Calculated properties

hybrid DFT (HSE06) run on LiKF2 (C2/c) finished: theoretical minimum direct energy gap = 8.67 eV